Simulation summary

Compound; Space group; Case; Theory; Result
baddeleyite-type HfO2; -; Cu interstitial adjacent to an Al-for-Hf substitution, charge +1, spin 1/2, about C1 symmetry, nucleus: Hf with 7 O at 2.04 to 2.22 Å, 3.88 Å from the atom with the most spin; HSE06 hybrid DFT; "Voronoi spin population of the atom 0.003 electrons; d-projected spin magnetization within the atom's PAW sphere 0.002 electrons"
3C-SiC; F-43m; B-for-Si substitution adjacent to an Al-for-Si substitution, 3C polytype, charge -1, spin 1/2, about Cs symmetry, nucleus: Si with 4 C at 1.88 to 1.90 Å, 1.89 Å from the atom with the most spin, mean of 2 alike; DD-PBE0 on HSE06 geometries; Voronoi spin population of the atom 0.006 electrons